DFT (r2SCAN) gives the recoil ejection of MoCl2 from the surface of Cl-modified Mo(110) (4.8 Cl nm⁻² added to the bare surface) (kick along the outward normal to the group MoCl2 as a whole with ligands that it shared with its neighbours, which has 10 Mo-Mo and 4 Cl-Mo bonds to the surface and whose Mo lies 1.82 Å below the highest atom, 0.84 nm² cell at 0 K) an average Mo-Mo bond length to the surface before the kick of 2.92 Å, a mean chlorine-molybdenum bond length to the surface before the kick of 2.52 Å, a mean Mo-Cl bond length within the group before the kick of 2.63 Å, a total Bader charge of the group before recoil of -0.95 e, a pre-recoil Bader charge QB of the Mo that receives the kick of 0.25 e and an average Bader charge on the bonded Mo neighbours prior to recoil of 0.11 e.